Simulation summary

| Formula | Space group | Case | Method | Remark | Result |
|---|---|---|---|---|---|
| TeO2 | Ima2 | - | r2SCAN meta-GGA | signs depend on the cell's orientation | second-harmonic coefficient (d31) -8.74 pm/V; second-harmonic coefficient (d32) 1.49 pm/V; second-harmonic coefficient (d33) 0.46 pm/V |
| IrSiS | P21/c | - | r2SCAN + spin-orbit coupling | The undoped crystal's own electrons and holes change the coefficient by 10 μV/K or more up to 10¹⁸ per cm³ at 900 K, and the second set's often at heavier doping and lower temperature too. Those values hang on the gap, and on giving electrons and holes the same relaxation time. r2SCAN usually makes a gap too narrow. HSE06 gives these bands a gap of 1.75 eV | undoped Seebeck coefficient (600 K) 357 μV/K; undoped Seebeck coefficient (900 K) 229 μV/K |
| LaTaO4 | Cmc21 | - | r2SCAN meta-GGA | signs depend on the cell's orientation | Pockels coefficient (r51) -12.8 pm/V; Pockels coefficient (r33) -9.04 pm/V; Pockels coefficient (r13) -4.37 pm/V; Pockels coefficient (r23) -2.26 pm/V; Pockels coefficient (r42) -0.37 pm/V |
| Ba5V3O12F apatite | - | - | r2SCAN meta-GGA | - | strongest infrared line 791 cm-1; strongest infrared line's intensity 5771 km/mol; total infrared intensity 12799 km/mol; highest polar longitudinal frequency 895 cm-1 |
| orthorhombic Ni2PdO4 | Cmmm | at 300 kelvin | r2SCAN+U | - | cubic forces at classical thermal displacements percent of harmonic 14; four phonon percent of heat carrying phonons scattering 5; tunnelling percent of conductivity 1 |
| monoclinic Pb2(SeO4)F2 | C2/c | - | r2SCAN meta-GGA | - | percent change of axes for 1 percent of volume (a) 0.35; percent change of axes for 1 percent of volume (b) 0.34; percent change of axes for 1 percent of volume (c) 0.26 |
| tetragonal In2TeSe4 | I4/m | at 600 kelvin | r2SCAN+rVV10 | - | cubic forces at classical thermal displacements percent of harmonic 26; four phonon percent of heat carrying phonons scattering 18; tunnelling percent of conductivity 7 |
| tetragonal CaHI | P4/nmm | at 300 kelvin | r2SCAN+rVV10 | - | lattice thermal conductivity within one 100 nm grain (a) 3.4 W/(m K); lattice thermal conductivity within one 100 nm grain (b) 3.4 W/(m K); lattice thermal conductivity within one 100 nm grain (c) 0.50 W/(m K) |